First-principles data

## monoclinic HfO₂ in P2₁/c, No. 14, Mn_Hf, charge +1, spin 2, about C1 symmetry, nucleus: Mn with 6 O at 1.84 to 2.07 Å, part of the defect and with the most spin
DD-PBE0 on HSE06 geometries results
remark: not checked against measurements; the ground state is unsure
⁵⁵Mn NQCC (eQV_zz/h): 11.0 MHz

## amorphous InGaZnO4 of low density (5.24 g/cm³), In atom (bonded to 6 O at 2.14 to 2.30 Å), defect-free, quenched sample 2
DFT (r2SCAN) results
remark: such values missed their lab check, which had only other elements; a learned potential made the glass
¹¹⁵In NMR quadrupolar coupling parameter C_Q: 57 MHz
electric-field-gradient (EFG) asymmetry η: 0.75